Q: What does r2SCAN ΔSCF give for a Ga atom (with a share of the trapped electrons; neighbours O at 1.85, 1.95 and 1.98 Å; nearest metal In at 2.66 Å; 2.41 Å from the defect) at interstitial H (charge -1; as a hydroxyl; nearest metals Zn at 2.4 Å, Ga at 2.4 Å, In at 2.6 Å, In at 2.8 Å and Zn at 3.0 Å) in amorphous In-Ga-Zn oxide (In:Ga:Zn = 2:1:3) (remark: not checked against measurements; a learned potential made the glass; metals trap two of the electrons, and in HSE06 such forms are almost never as stable as charge +1; without the cell's charged background, about 0.2 eV higher per unit of positive charge)?
A: The Ga 2p core-level binding energy shift relative to the Ga average in the defect-free film is -0.31 eV.

Task: estimate the r2SCAN ΔSCF result for a Ga atom (with a share of the trapped electrons; neighbours O at 1.87, 1.90 and 1.93 Å; nearest metal Ga at 2.46 Å; 3.48 Å from the defect) at an O vacancy holding one H (charge -1; as H on metal; the missing O was bonded to 2 Ga and 1 Zn; nearest metals Ga at 1.6 Å, Zn at 1.8 Å, Ga at 3.1 Å, Zn at 3.4 Å and Ga at 3.5 Å) in amorphous gallium zinc oxide with an atomic Ga:Zn ratio of 2:1 (remark: not checked against measurements; a learned potential made the glass; metals trap two of the electrons; without the cell's charged background, about 0.2 eV higher per unit of positive charge).
Answer: Ga 2p core-level binding energy shift relative to the Ga average in the defect-free film -0.70 eV

Q: What does r2SCAN ΔSCF give for a Ga atom (with a share of the trapped electrons; neighbours O at 1.85, 1.94, 2.01 and 2.19 Å; nearest metal Ga at 2.49 Å; 1.51 Å from the defect) at an O vacancy (charge 0; the missing O was bonded to 3 Ga; nearest metals Ga at 1.5 Å, Ga at 1.5 Å, Ga at 2.0 Å, Ga at 3.2 Å and Zn at 3.3 Å) in amorphous Ga-Zn oxide (Ga:Zn = 5:1) (remark: not checked against measurements; a learned potential made the glass)?
A: The Ga 2p core-level binding energy shift relative to the Ga average in the defect-free film is -0.70 eV.

Q: What does HSE06 ΔSCF on r2SCAN geometries give for a Bi dopant on a Ga site (BiGa) in zincblende gallium arsenide (F-43m) (charge 0, atom: Ga with 4 As at 2.42 to 2.46 Å, 4.1 Å from the defect) (remark: such values missed their lab check, which had only other elements; one k-point can split like atoms by about 0.3 eV)?
A: The Ga 2p XPS chemical shift relative to the defect-free host is -0.01 eV.

Task: estimate the LAK ΔSCF on r2SCAN geometries result for a Ga atom (with a share of the trapped electrons; neighbours O at 1.87, 1.88 and 1.94 Å; nearest metal Zn at 2.44 Å; 1.55 Å from the defect) at an O vacancy (charge 0; the missing O was bonded to 1 Ga and 3 Zn; nearest metals Ga at 1.5 Å, Zn at 1.6 Å, Zn at 2.7 Å, Zn at 2.8 Å and Zn at 3.1 Å) in amorphous gallium zinc oxide with an atomic Ga:Zn ratio of 1:5 (remark: not checked against measurements; a learned potential made the glass).
Answer: Ga 2p core-level binding energy shift relative to the Ga average in the defect-free film -0.85 eV